Simulation summary

When Cd$_{i}$ (q = 0) in Mg$_2$CdZn$_4$O$_7$ [Cm] (simulation box of 28 atoms) is calculated with r²SCAN, the calculated largest spacing between adjacent energy levels near the Fermi level is 1.660 eV and the calculated gap between the highest occupied and lowest unoccupied levels is 1.660 eV.
We ran HSE06 on Sn-site vanadium in a sheet of TiSn$_2$S$_6$ (x_V = 12.5%) (remark: doubtful) and found that its calculated largest spacing between adjacent energy levels near the Fermi level is 1.270 eV.
We ran HSE06 on Rb$_2$VMnF$_6$ [Fm$\bar{3}$m] and found that its calculated largest spacing between adjacent energy levels near the Fermi level is 3.614 eV, its calculated gap between the highest occupied and lowest unoccupied levels is 3.614 eV and its maximum site-projected spin moment is 4.639 Bohr magnetons.
When a neutral Xe interstitial in KNaTiF6 [P312] (27-atom cell) is calculated with HSE06, the calculated largest spacing between adjacent energy levels near the Fermi level is 5.719 eV and the calculated gap between the highest occupied and lowest unoccupied levels is 5.719 eV.
When Bi$_{S}$ in SnS$_2$ [C2/m] (1-in-24 replacement) is calculated with rVV10 (remark: doubtful), the calculated largest spacing between adjacent energy levels near the Fermi level is 0.612 eV. In experiments on undoped SnS2 (2H, P-3m1), the band gap is 2.2 eV (indirect).
When Ta$_{V}$ (site 2 of 3) in Ba$_2$V$_3$O$_9$ [P2$_1$] (1-in-6 replacement) is calculated with r²SCAN, the calculated largest spacing between adjacent energy levels near the Fermi level is 1.431 eV and the calculated gap between the highest occupied and lowest unoccupied levels is 0.951 eV.
We ran optB88-vdW on V$_{Se}$ (q = 0) (next to 4 Zn) in Be$_2$Zn$_3$S$_3$Se$_2$ [R3m] (simulation box of 70 atoms) and found that its calculated largest spacing between adjacent energy levels near the Fermi level is 2.397 eV and its calculated gap between the highest occupied and lowest unoccupied levels is 2.397 eV.
We ran r²SCAN on CsNiBr$_3$ [P6$_3$/mmc] and found that its calculated largest spacing between adjacent energy levels near the Fermi level is 1.871 eV and its calculated gap between the highest occupied and lowest unoccupied levels is 1.871 eV.
We ran r²SCAN on As$_{Se}$ (site 2 of 2) in RbKLi$_2$Se$_2$ [P4mm] (1-in-8 replacement) and found that its calculated largest spacing between adjacent energy levels near the Fermi level is 1.847 eV and its calculated gap between the highest occupied and lowest unoccupied levels is 0.283 eV.
We ran HSE06 on Si$_{P}$ in BaMg$_2$P$_2$ [I4/mmm] (1-in-18 replacement) and found that its calculated largest spacing between adjacent energy levels near the Fermi level is 0.705 eV, its calculated gap between the highest occupied and lowest unoccupied levels is 0.705 eV, its net μ$_{spin}$ per cell is 1 Bohr magnetons and its maximum site-projected spin moment is 0.171 Bohr magnetons.
When MgPb$_5$SSe$_5$ [P2/m] is calculated with HSE06, the calculated largest spacing between adjacent energy levels near the Fermi level is 0.781 eV and the calculated gap between the highest occupied and lowest unoccupied levels is 0.781 eV.
When CuH3NCl [I213] is calculated with DSH, the calculated largest spacing between adjacent energy levels near the Fermi level is 5.492 eV and the calculated gap between the highest occupied and lowest unoccupied levels is 5.492 eV.